Computed values

compound, symmetry, theory, result
Ti4In2BO, P-3m1, DFT-PBEsol, density ρ 6.202 g/cc; mean nearest-neighbour distance 2.340 Å; a-axis length 3.168 Å; c-axis lattice parameter 13.80 Å; mean distance between the boron site and the 6 closest atoms 2.169 Å
NaAuSe, P4/nmm, DFT-PBEsol, density ρ 7.907 g/cc; mean nearest-neighbour distance 2.857 Å; a-axis length 4.153 Å; c-axis lattice parameter 7.282 Å; mean distance between the gold site and the 4 closest atoms 2.792 Å